First-principles data

1. GdPd2Al3 in P6/mmm: r²SCAN, from the Fermi surface direction-averaged plasma frequency 4.86 eV